DFT results

We ran rVV10 on C6H2Cl2O4 (No. 14) and found that its conduction-band effective mass is 3.20 m0.
We ran PBEsol on BaTi2O5 (Pnma) (+1.6% uniaxial strain along [010]) and found that its conduction-band effective mass is 2.02 m0.
When MgHg2Te3 (Cc) is calculated with HSE06, the calculated Eg is 1.01 eV.
We ran r2SCAN on A15 Cr3Ir ((001) in-plane biaxial strain of +3%, no out-of-plane cell relaxation) and found that its density of states within about 0.2 eV of the Fermi energy is 1.557 states/eV per atom, its energy relative to the unstrained structure is 43.41 meV atom⁻¹ and its average in-plane normal stress (+ tensile, − compressive) is 17.49 GPa.
When As2SO2 (C2) (+4.5% biaxial strain in the (001) plane, other dimensions held) is calculated with HSE12, the calculated Eg is 3.94 eV.
When BeHg6Te7 (R3) is calculated with HSE06, the calculated Eg is 0.46 eV.
We ran MACE-MPA-0 (machine-learned potential) on Ti2V2CN3 (Cmmm) and found that its G_Hill is 149.4 GPa, its E_VRH is 380.1 GPa, its Poisson's ratio νH in the Hill approximation is 0.273, its longitudinal wave speed cL in a polycrystal is 9.140 km s⁻¹, its polycrystalline shear wave velocity is 5.111 km s⁻¹ and its elastic Debye temperature θD is 810.3 K.
When UGe3 (No. 221) is calculated with MACE-MPA-0 (machine-learned potential), the longitudinal wave speed cL in a polycrystal is 4.256 km s⁻¹, the polycrystalline shear wave velocity is 2.141 km s⁻¹ and the elastic Debye temperature θD is 267.8 K.
When TiVO4 (No. 119) is calculated with TPSS (remark: doubtful: it includes the strain energy of another functional's geometry), the E_form is -2.69 eV atom⁻¹.
When C8H14O6Se2 (No. 2) is calculated with rVV10, the lowest zone-centre optic mode frequency (negative when imaginary) is 55.54 1/cm.
We ran PET-OMAD-S (machine-learned potential) on AgLiZnGeTe4 (No. 82) and found that its E_form is -0.27 eV atom⁻¹.
When Li4Zn3 (No. 191) is calculated with HSE06, the calculated Eg is 0.00 eV.
We ran PBEsol on cubic quadruple perovskite LaMn7O12 and found that its unit-cell parameter a is 7.403 Å, its density is 5.856 g/cm3 and its mean distance to the closest neighbouring atom is 1.975 Å.
We ran r2SCAN on Au2CdGeS4 (No. 31) (using the Ag2CdGeS4 cell parameters) (remark: doubtful) and found that its extinction coefficient at 589 nm is 0.294.
When Ca2LaPt2PdCd3 (No. 38) is calculated with HSE06, the E_form is -0.82 eV atom⁻¹.
When Nb2Sn3S10 (C2/m) (+3% shear strain between [010] and [100]) is calculated with PBE0, the calculated minimum direct band gap is 1.490 eV.
When BeZnSi2P4 (No. 39) is calculated with r2SCAN, the volume per atom is 17.8 Å3/atom.
When Co3RuAg6Cu6 (No. 6) is calculated with HISS, the density of states within about 0.4 eV of the Fermi energy is 0.252 states/eV per atom, the spin polarisation in the vicinity of the Fermi level is -16.24 % and the maximum site-projected spin moment is 2.198 μB.
We ran TPSS on CaAgO2 (P4/mmm) and found that its volume per atom is 13.1 Å3/atom.
When FeGaAl (I4mm) is calculated with MGGAC, the calculated minimum direct band gap is 0.982 eV.
We ran HSE06 on Ti6C3N2 (No. 12) and found that its calculated Eg is 0.00 eV.
When Co3Pt2Cu (No. 12) is calculated with SCAN+rVV10, the net magnetic moment μ is 1.05 μB per atom.
When V4W (R-3m) is calculated with PET-OMat-S (machine-learned potential), the E_form is -0.04 eV atom⁻¹.
We ran r2SCAN on barium ruthenium trioxide (BaRuO3) (No. 11) and found that its E_form is -1.87 eV atom⁻¹.
When FePb2SeTe2 (No. 12) is calculated with TM, the net magnetic moment μ is 0.00 μB per atom.
We ran LDA on Y2SeO6 (No. 121) ((110) biaxial strain, ε = -2%) and found that its conduction-band effective mass is 0.69 m0.
We ran r2SCAN on Sc3TiSn2N2 (No. 156) ((0001) biaxial strain, ε = +1.6%) and found that its unit-cell parameter a is 3.298 Å, its c is 14.11 Å, its density is 5.597 g/cm3, its mean distance to the closest neighbouring atom is 2.417 Å, its shortest N–neighbor distance in the first coordination shell is 2.176 Å and its maximum distance from N to its first-shell neighbors is 2.244 Å.
We ran SCAN+rVV10 on trilithium vanadate (Li3VO4) (No. 121) (remark: doubtful: it includes the strain energy of another functional's geometry) and found that its E_form is -2.64 eV atom⁻¹.
We ran SCAN on Cu2HgSnSSe3 (Amm2) and found that its density of states within about 0.4 eV of the Fermi energy is 0.294 states/eV per atom.
When Fe2InS2 (No. 139) is calculated with AM05, the density of states within about 0.2 eV of the Fermi energy is 0.300 states/eV per atom.
We ran GFN1-xTB (tight binding) on Al2GaP3 (No. 71) and found that its volume per atom is 17.7 Å3/atom.
We ran PBEsol on PtCuF6 (No. 148) (P = 4 GPa) and found that its spin polarisation in the vicinity of the Fermi level is -99.88 % and its maximum site-projected spin moment is 0.663 μB.